First-principles data

compound & symmetry & theory & remark & mean electron mass [electron masses] \\
\hline
GaAg$_2$BTe$_2$Se$_2$ & No. 5 & r2SCAN & - & 0.12 \\
BeRbBr$_2$Cl & No. 36 & r2SCAN-L & - & 0.40 \\
SnRaLi$_2$Se$_4$ & No. 121 & PBEsol+SOC & - & 0.46 \\
Mn$_2$MgO$_8$ & No. 164 & optB86b-vdW+U & - & 3.13 \\
IrAgLi$_2$Cl$_6$ & No. 164 & r2SCAN & - & 1.27 \\
RbGeH3 & P21/m & PBEsol & doubtful: two programs disagree under PBEsol & 0.85 \\
MgBa$_2$Te$_2$Cl$_2$ & No. 139 & r2SCAN & - & 0.46 \\
ZnSiSe$_3$ & No. 148 & r2SCAN+D3(BJ)-ATM & - & 0.13 \\